DFT results

Compound	Space group	Functional	Cell volume per atom [Å^3/atom]
Ru2MgGe2	P4/mbm	DFT (r2SCAN)	14.8
Pt2CuSe4	Fd-3m	DFT (r2SCAN)	20.6